Simulation summary

formula & space group & theory & L* (CIELAB colour) & color coordinate a* & CIE 1976 b* coordinate & C* (CIELAB color) \\
\hline
Ca3Ag4Al7 & C2/m & r²SCAN & 85 & 0.00 & 0.00 & 1 \\